Computed values

UAg2Y2Se6 (P-1, No. 2) | r2SCAN+rVV10 | total magnetic moment per atom 0.2 μB/atom